Formula & Space group & Functional & Remark & Result \\
\hline
AsIn$_3$P$_2$ & Cc & r²SCAN+rVV10 and r²SCAN & signs depend on the cell's orientation & piezoelectric tensor component e$_{11}$ 0.00 C m⁻²; piezoelectric tensor component e$_{12}$ 0.00 C m⁻²; piezoelectric tensor component e$_{13}$ 0.00 C m⁻²; piezoelectric tensor component e$_{15}$ 0.00 C m⁻²; piezoelectric tensor component e$_{24}$ 0.00 C m⁻²; piezoelectric tensor component e$_{26}$ 0.00 C m⁻² \\
In$_2$S$_5$ & Cc & r²SCAN+rVV10 and r²SCAN & signs depend on the cell's orientation & piezoelectric tensor component e$_{31}$ 0.47 C m⁻²; piezoelectric tensor component e$_{32}$ 0.45 C m⁻²; piezoelectric tensor component e$_{33}$ -2.52 C m⁻²; piezoelectric tensor component e$_{35}$ -0.67 C m⁻² \\
Ag$_2$AsCuS$_4$ & I$\bar{4}$ & r2SCAN meta-GGA & signs depend on the cell's orientation & piezoelectric tensor component e$_{14}$ 0.45 C m⁻²; piezoelectric tensor component e$_{15}$ 0.00 C m⁻²; piezoelectric tensor component e$_{31}$ -0.01 C m⁻²; piezoelectric tensor component e$_{36}$ 0.13 C m⁻² \\
CoLa$_2$O$_{10}$Ti$_3$ & I$\bar{4}$m2 & r²SCAN+U and HSE06 & signs depend on the cell's orientation & piezoelectric tensor component e$_{15}$ 0.02 C m⁻²; piezoelectric tensor component e$_{31}$ -0.10 C m⁻² \\